{"compound": "methylated amorphous SiO2 (a model of SiOCH), with 2.8 Si-CH3 and 1.4 OH per nm², carrying the product of O-H* + Ru(PhEt)(Et-chd) → O-Ru(PhEt)(Et-chd·H)*", "system": "reaction Ru(PhEt)(Et-chd·H)* + H2 → RuH(PhEt)* + Et-chd·H2, 1.45 nm² cell, gas at 10 Pa", "method": "transition-state theory on rev-vdW-DF2//r2SCAN+rVV10", "remark": "not checked against measurements; a higher saddle may lie on the way; a lower path may exist; an unconfirmed saddle; its electronic state is in doubt; one patch of a glass that a learned potential made; the slab may have a lower form; with estimated vibrations", "log10 of the rate constant of the reaction from the adsorbed state in s⁻¹ (250 °C)": -3.9}